r²SCAN predicts that a Zn atom (bonded to 4 O; 3.30 Å from the defect) at an O vacancy holding one H (charge -1; as H on metal; the missing O was bonded to 1 Ga and 3 Zn; nearest metals Ga at 1.7 Å, Zn at 1.8 Å, Zn at 2.1 Å, Ga at 3.7 Å and In at 3.7 Å) in low-density amorphous InGaZnO4 (4.75 g/cm³) (remark: not checked against measurements; a learned potential made the glass; it may ionize in a larger cell; metals trap two of the electrons, and in HSE06 such forms are almost never as stable as charge +1; without the cell's charged background, about 0.2 eV higher per unit of positive charge; with the core hole its sign may differ) has a Zn 1s XPS binding energy shift (initial-state approximation) referenced to the mean of all Zn sites in the defect-free film of -0.81 eV and an initial-state chemical shift of the Zn 1s XPS binding energy from the same atom's defect-free value of -0.46 eV.